| crystal | system | method | remark | result |
|---|---|---|---|---|
| aqueous cleavage of the Si-F bond of Si(OSiH3)3-F (a cluster model of fluorinated SiO2) by NH3 | explicit solvation by 3 further H2O, 1 mol dm⁻³ etchant, by an associative mechanism | r2SCAN-D4/SMD//B3LYP-D4 | this method missed its lab check | free energy of the pre-reaction complex with respect to the isolated reactants at 25 °C 33.7 kJ mol⁻¹; ΔG‡(TS1) vs. separated reactants (Si–N formation, 25 °C) 58.3 kJ mol⁻¹; ΔG of the adduct intermediate with respect to the separate reactants at 25 °C 27.7 kJ mol⁻¹; Gibbs free energy of TS2 (Si–F bond cleavage) relative to the separated reactants at 25 °C 86.4 kJ mol⁻¹; product-complex free energy at 25 °C, referenced to the free reactants 62.8 kJ mol⁻¹ |
| m-Hf<sub>0.5</sub>Zr<sub>0.5</sub>O<sub>2</sub> (111) slab in vacuum (P21/c, 3 cation layers) | ordered in alternate Hf and Zr planes, lattice relaxed in the film plane, areas from the initial cut, zero adsorbate coverage | r2SCAN+rVV10 | not checked against measurements | cation interlayer distance d_1,2, counted from the surface and averaged over the two sides of the slab 2.870 Å |
| gas-phase dissociative electron attachment e⁻ + HfCl3(OtBu) → HfCl3⁻ + OtBu | - | r2SCAN-D4//ωB97X-D3(BJ) | not checked against measurements | reaction threshold energy from thermochemistry at 0 K 4.26 eV |
| solid Cd(Me)2 | molecular crystal, space group P21/c, Z = 4 in the primitive cell | rev-vdW-DF2 | this method missed its lab check on differences between like compounds; probably too high, as the crystal has no thermal expansion or disorder | sublimation entropy ΔS<sub>sub</sub> at 298 K and 1 bar 151 J/(mol K) |
| amorphous multicomponent oxide with In, Ga and Zn cations in a mole ratio of 5:1:6 | O atom (bonded to 1 In and 3 Zn; 3.51 Å from the defect) at interstitial H (charge +1; as a hydroxyl; nearest metals Zn at 2.4 Å, Zn at 2.4 Å, In at 2.5 Å, Zn at 2.8 Å and In at 2.9 Å) | r²SCAN | such values missed their lab check; a learned potential made the glass | electric quadrupole coupling constant C_Q of the O-17 nucleus -2.93 MHz; electric-field-gradient (EFG) asymmetry η 0.46 |
| WOF<sub>4</sub>(ads) on W(110) | - | RPBE//rev-vdW-DF2 | the same calculation in rev-vdW-DF2 missed its lab check | E<sub>ads</sub> (negative if bound) -1.44 eV; reaction energy to form it from solid tungsten and gaseous HF, H<sub>2</sub>O and H<sub>2</sub> -3.52 eV |
| amorphous Si<sub>3</sub>N<sub>4</sub> film surface with NH<sub>2</sub> and NH site densities of 4.3 and 4.3 nm⁻², respectively | Mo(CO)6 adsorbed on a full inhibitor layer of CF3COOH (bound by CF3COOH + NH2* → C2O2F3* + NH3; 3.4 per nm²), less one molecule per cell,, cell footprint 1.16 nm², gas pressure set to 10 Pa | transition-state theory on optB88-vdW//r2SCAN+rVV10 | not checked against measurements; one patch of a glass that a learned potential made; the slab has a lower form; with estimated vibrations | log10 θ<sub>eq</sub> of the intact molecule at 250 °C, neglecting reactions -5.2 |
| Ti(CH3NCH2)(N(CH3)2)2Cp adsorbed on N/Ti-terminated TiN(100) | - | RPBE//rev-vdW-DF2 | the same calculation in rev-vdW-DF2 missed its lab check | reaction energy to form it from solid titanium and gaseous CH<sub>4</sub>, NH<sub>3</sub> and H<sub>2</sub> 13.36 eV |
| the reaction CH2C(C)C(C)CHCHC* → CH2C(C)CCHCHC* + C* on Ru(0001) | - | harmonic transition-state theory on RPBE//rev-vdW-DF2 | - | log10 of the forward rate coefficient in s⁻¹ at 200 °C -1.7; log10 of the forward rate coefficient in s⁻¹ at 300 °C 0.9; log10 of the forward rate coefficient in s⁻¹ at 400 °C 2.7; log10 of the reverse rate coefficient in s⁻¹ per surface site at 300 °C, for unit coverages of the reacting species 4.3 |
| gaseous WI3 | name: tungsten triiodide | CCSD(T)//ωB97X-D3(BJ) | not checked against measurements; a ground state's spin is unsure | AIE 7.58 eV |
| a free-standing (100) film of 7 cation layers cut from monoclinic (P21/c) ZrO2 | bare | r2SCAN+rVV10 | not checked against measurements; the k-mesh can miss a band edge | higher of the two faces' vacuum levels minus the valence band edge energy 7.48 eV; ionisation potential referenced to the lower of the two faces' vacuum levels 7.19 eV; electron affinity (EA) at the higher-vacuum-level face 3.57 eV; χ (surface with lower E<sub>vac</sub>) 3.29 eV; calculated energy band gap (counting any surface states) 3.90 eV |
| amorphous HfO<sub>2</sub> with 6.7 OH per 100 Å² of surface | reaction O-H* + MoO2Cl2 → O-MoO2Cl* + HCl at a full inhibitor layer of (dimethylamino)trimethylsilane (bound by SiMe3(NMe2) + H* → SiC3H9* + C2H7N; 2.5 per nm²), less one molecule per cell,, cell footprint 1.19 nm², gas pressure set to 10 Pa | transition-state theory on optB88-vdW//r2SCAN+rVV10 | not checked against measurements; one patch of a glass that a learned potential made; with estimated vibrations | Arrhenius activation energy at 400 °C, relative to the adsorbed state 0.69 eV; log10 of the first-order rate constant for reaction of the adsorbed species, in s⁻¹, at 400 °C 8.0; log10(k<sub>rev</sub>/s⁻¹) at 400 °C 9.3; −k<sub>B</sub> d ln k<sub>des</sub>/d(1/T) of the gaseous product at 400 °C 0.40 eV; common logarithm of k<sub>des</sub> in s⁻¹ for the volatile product at 400 °C 12.7; log10 of the fraction of impinging molecules that react at 400 °C -0.2 |